DFT results

Hf1 Sc2 Zn6 (P6/mmm) by PBEsol -> lowest ω_opt(Γ) (< 0 if imaginary) 94.39 cm-1
D022 VPd3 by PBEsol+DMFT (remark: not the ground state) -> theoretical band gap Eg 0.00 eV
Al1 C2 P1 V4 (P-6m2) by PBEsol+DMFT -> largest lasting magnetic moment of any d shell in the paramagnetic regime 0.141 Bohr magnetons, largest instantaneous d-electron local moment 1.789 Bohr magnetons
C3 N3 Nb2 W4 (P3m1), tantalum substitutional on niobium (Ta_Nb) (next to 6 C), dopant: Ta, 25% by WC -> DOS within ~0.4 eV of EF 0.269 states/eV per atom
As3 In7 P4 (R3m), cadmium substitutional on indium (Cd_In) (site 1 of 7), substituted fraction x = 1/21 by HSE06 (remark: doubtful) -> theoretical max. energy gap near EF 0.665 eV
Ag2 Se3 Sn1 (Fdd2) by PBEsol -> V/N 26.8 Å3/atom
Ca4Au5In (P4/mmm) by r²SCAN+SOC (remark: doubtful: it includes the strain energy of another functional's geometry) -> enthalpy of formation -0.72 eV/atom
Pt1 S8 Sn2 Ti1 (P-3m1), antimony substitutional on sulfur (Sb_S) (site 2 of 4), substituted fraction x = 1/24 by r²SCAN+D3(BJ) -> theoretical gap between the highest occupied and lowest unoccupied levels 0.000 eV
Ag1 Cu1 Li3 O4 (Cm) by MACE-MPA-0 (machine-learned potential) -> compression modulus 64 GPa
Hf3 S2 Se8 Zr2 (Cm), isolated sheet, 1-layer by r²SCAN+D3(BJ) -> ionization potential 6.02 eV
B2 Co2 Mg1 (I4/mmm), (100) slab, t_film = 6.9 Å by LDA (remark: doubtful: it includes the strain energy of another functional's geometry) -> surface energy 2.93 J/m^2
Ca5 Pb3 (P6_3/mcm), (10-11) slab, t_film = 10.4 Å by HSE12s (remark: doubtful: it includes the strain energy of another functional's geometry) -> surface energy 0.58 J/m^2
Zr2WTi2C5 (R3m), Ta substituting for Zr (site 1 of 2), 1 in 8 by r2SCAN -> energy of substitution 0.04 eV
Ca3 N2 (R-3c), (10-10) slab, t_film = 3.5 Å by r2SCAN -> ionization potential 2.22 eV
Sc3PdGa2 (P4/mmm), (101) surface, 9.4 Å film by HSE06 -> theoretical band gap Eg 0.00 eV
Ca1 P3 Rh4 (P4/mmm), platinum substitutional on rhodium (Pt_Rh), substituted fraction x = 1/16 by TM -> DOS within ~0.4 eV of EF 0.395 states/eV per atom